First-principles data

Task: estimate the PBEsol on r2SCAN+rVV10 geometries result for (Ga + Sb)-doped rutile TiO₂ (8-f.u. cell, Ti sites substituted with 2 Ga and 2 Sb) (lowest arrangement found, stress-free, space group Cmmm, the ideal rutile cell's axes a ≤ b) (remark: not checked against measurements).
Answer: mean Born dynamical charge of antimony in the a direction 5.98 e, average Born effective charge of Sb along the b axis 5.98 e, site-averaged BEC of Sb along c 5.11 e, mean Born dynamical charge of oxygen in the a direction -2.48 e, average Born effective charge of O along the b axis -2.48 e and site-averaged BEC of O along c -2.94 e